Calculations on alpha-GeSe (Pnma) with DFT (PBEsol) yield a static dielectric constant κ of 35.5.

Calculations on calcite CaCO3 with DFT (r2SCAN) yield a cohesive energy per atom of 6.06 eV/atom. Experimentally, CaCO3 (R-3c) has a cohesive energy of 2850 kJ/mol (standard enthalpy of atomisation).